Simulation summary

crystal	space group	functional	share of the lattice thermal conductivity that is tunnelling between modes in r2SCAN+U at 300 K [%]	mean width of the phonons, as a share of their frequency, in r2SCAN+U at 300 K [%]
Y$_2$Cu$_2$O$_5$	Pnma	Boltzmann equation in r²SCAN+U	7	2.4